Simulation summary

When hexagonal LaPt₄Pd (space group P6̄m2) is calculated with GGA-PBEsol, the intrinsic resistivity at 300 K is 24 uOhm cm.
We ran GGA-PBEsol on hexagonal Mg₂Ge (space group P6̄2m) and found that its intrinsic resistivity at 300 K is 40 uOhm cm.
When orthorhombic LaYGaSi (space group Amm2) is calculated with GGA-PBEsol, the intrinsic resistivity at 300 K is 63 uOhm cm.
When tetragonal TaRh₂Ga (space group I4/mmm) is calculated with GGA-PBEsol, the intrinsic resistivity at 300 K is 31 uOhm cm.
We ran GGA-PBEsol on SrRh2SiAs (space group I4mm) and found that its intrinsic resistivity at 300 K is 35 uOhm cm.
We ran GGA-PBEsol on V2Pd2C (space group R-3m) and found that its intrinsic resistivity at 300 K is 21 uOhm cm.
We ran GGA-PBEsol on SrAgIn2Sn (space group I4mm) and found that its intrinsic resistivity at 300 K is 15 uOhm cm.
We ran r²SCAN on orthorhombic TaAlB (space group Cmcm) and found that its intrinsic resistivity at 300 K is 16 uOhm cm.
We ran GGA-PBEsol on trigonal YLaAl₂Si₂ (space group P3̄m1) and found that its intrinsic resistivity at 300 K is 25 uOhm cm.
We ran r²SCAN on EuGe2-type BaSi₂ (biaxially strained by +1.5% in the (0001) plane, cell otherwise fixed) and found that its intrinsic resistivity at 300 K is 36 uOhm cm.
We ran GGA-PBEsol on tetragonal TiWCu (space group P4/nmm) (biaxially strained by +3.6% in the (110) plane, cell otherwise fixed) and found that its intrinsic resistivity at 300 K is 17 uOhm cm.
We ran GGA-PBEsol on cubic TiTaMo₂ (space group F4̄3m) and found that its intrinsic resistivity at 300 K is 11 uOhm cm.
We ran GGA-PBEsol on tetragonal Sc₂CdSi₂ (space group P4/mbm) and found that its intrinsic resistivity at 300 K is 26 uOhm cm.
We ran r²SCAN on orthorhombic NbMoCo₂ (space group Cmmm) and found that its intrinsic resistivity at 300 K is 15 uOhm cm.
We ran GGA-PBEsol on orthorhombic AgInSb (space group Ima2) and found that its intrinsic resistivity at 300 K is 34 uOhm cm.
We ran GGA-PBEsol on hexagonal MgYAu₂ (space group P6₃/mmc) and found that its intrinsic resistivity at 300 K is 20 uOhm cm.
We ran r²SCAN on orthorhombic Ta₂WGe₂Si₄ (space group C222) and found that its intrinsic resistivity at 300 K is 28 uOhm cm.
When tetragonal TaNb₂Rh₃ (space group P4/mmm) is calculated with GGA-PBEsol, the intrinsic resistivity at 300 K is 16 uOhm cm.
When tetragonal WMoSi₄ (space group P4/mmm) is calculated with r²SCAN, the intrinsic resistivity at 300 K is 14 uOhm cm.
We ran GGA-PBEsol on tetragonal TaAu₃Zn₂ (space group P4/mmm) (in the unit cell of TaCu₃Zn₂) and found that its intrinsic resistivity at 300 K is 6 uOhm cm.
When cubic BaLaPt₄ (space group F4̄3m) (in the unit cell of CaLaPt₄) is calculated with GGA-PBEsol, the intrinsic resistivity at 300 K is 33 uOhm cm.
We ran r²SCAN on orthorhombic NbTiMo₄ (space group Cmmm) and found that its intrinsic resistivity at 300 K is 7 uOhm cm.
When orthorhombic TaTiWSi₆ (space group Fmm2) is calculated with GGA-PBEsol, the intrinsic resistivity at 300 K is 22 uOhm cm.
We ran GGA-PBEsol on cubic Cu₂As (space group Fm3̄m) (in the unit cell of Rh₂As) and found that its intrinsic resistivity at 300 K is 13 uOhm cm.
We ran r²SCAN on trigonal Sc₃PtZn₂ (space group P3̄m1) and found that its intrinsic resistivity at 300 K is 42 uOhm cm.
When tetragonal Ir₂Rh₃Al₅ (space group P4/mmm) is calculated with GGA-PBEsol, the intrinsic resistivity at 300 K is 6 uOhm cm.
When Hf4RhCd (space group P4/mmm) is calculated with GGA-PBEsol, the intrinsic resistivity at 300 K is 35 uOhm cm.
When TiCuAl4 (space group P3m1) is calculated with GGA-PBEsol, the intrinsic resistivity at 300 K is 30 uOhm cm.
When W2RuIr (space group I4/mmm) is calculated with r²SCAN, the intrinsic resistivity at 300 K is 12 uOhm cm.
When rhombohedral LaScS₂ (space group R3̄m) is calculated with GGA-PBEsol, the intrinsic resistivity at 300 K is 17 uOhm cm.
When Ni6Ge2Si (space group P-6) is calculated with GGA-PBEsol, the intrinsic resistivity at 300 K is 14 uOhm cm.
When cubic TiMoNbIr (space group F4̄3m) is calculated with r²SCAN, the intrinsic resistivity at 300 K is 33 uOhm cm.